Ge₂Si₇Sn (#44), Si(Sn)⁰, 50 atoms per supercell | HSE06 | calculated widest gap near the Fermi level 0.801 eV | calculated gap between filled and empty levels 0.801 eV
(100)-oriented Cu₄YZn₂ surface (#139), 9.5 Å thick layer | r²SCAN | mean distance to the nearest neighbour 2.473 Å | distance between the film's outermost nuclei 8.613 Å | shortest distance between two atoms 2.369 Å
O₈TiZr₃ (#65) | r²SCAN | lattice constant a 6.776 Å | lattice constant b 6.795 Å | lattice constant c 6.374 Å
NaInTiF6 (P312), neutral F vacancy, 27-atom cell | PBEsol | net spin moment of the cell 1 μB | largest spin moment on one atom 0.401 μB
AlAs₃Ga₅P₃ (#156) | r²SCAN | lattice constant a 3.934 Å | lattice constant c 19.27 Å
(110)-oriented half-Heusler AuHoPb surface, 4.8 Å thick layer | PBEsol+SOC | magnetic moment 1.15 μB per atom
BaCuZn2 (R-3m), (11-20) surface, 6.4 Å film | WC | calculated band gap 0.00 eV
Cd₂OS (#122) | MS2 (remark: doubtful: it includes the strain energy of another functional's geometry) | formation energy -0.80 eV per atom
Pd₂PtTe₆, slab model of the (112̄0) surface, thickness ≈ 10 Å, indexed as {10-10} in the underlying hexagonal cell, Se substituted for the outermost Te | PBEsol | density of states within about 0.2 eV of the Fermi level 0.479 states/eV per atom
BiK₄Rb₂Sb (#187), Sr(Rb) (next to 3 Bi and 6 K), dopant: Sr, 12.5% | r²SCAN (remark: doubtful: the moment doesn't fit the electron count, so bands are partly filled on this k-mesh) | net spin moment of the cell 0.750 μB | largest spin moment on one atom 0.047 μB
(100)-oriented BiSbSrZn surface (#139), 4.5 Å thick layer | HSE06 (remark: doubtful: it includes the strain energy of another functional's geometry) | surface energy 0.41 J/m²
LaFeAl4 (Pmma) | r²SCAN | lattice constant a 7.678 Å | lattice constant b 4.069 Å | lattice constant c 7.016 Å | density 4.587 g/cm³ | mean distance to the nearest neighbour 2.553 Å | shortest distance between two atoms 2.311 Å